With rev-vdW-DF2, we obtain for RuCl2(CO)2/Ru(0001) (remark: this method missed its lab check) a formation energy (reference states: Ru(s), CH4(g), H2O(g), HCl(g), H2(g)) of -0.18 eV.